DFT results

Compound	Symmetry	Case	Theory	Calculated E$_g$ [eV]
BiSbSeTe2	-	sheet, two layers, turned 180°, Te over Sb	hybrid DFT (HSE06)	0.8
Mg$_3$Zn$_3$S$_2$Se$_4$	P$\bar{4}$m2	1 + 1 superlattice	DFT-PBEsol	1.9
GaSe	-	sheet, two layers, parallel, Se over Ga	DFT (LDA)	1.3
Al2SeS	-	sheet, two layers, parallel, Se over S	hybrid DFT (HSE06)	2.6